Compound	Symmetry	Case	Functional	Largest long-time local moment (z component, paramagnetic DMFT) [μB]	Largest single-axis instantaneous local moment from dynamical mean-field theory [μB]
monoclinic ZrV₂O₅	C2/c	double counting: following, bands: r2scan, kelvin: 600	r2SCAN+DMFT at 600 K, paramagnetic	1.92	2.13